compound  space group  system  method  density of states within about 0.4 eV of the Fermi level [states/eV per atom]  spin polarisation near the Fermi level [%]  net spin moment of the cell [μB]  largest spin moment on one atom [μB]
trigonal strontium zirconium iron oxide (Sr3ZrFe2O9)  P-3m1, no. 164  neutral vacancy on the Fe sublattice, calculated in a cell of 45 atoms  HSE  0.074  94.72  16  3.132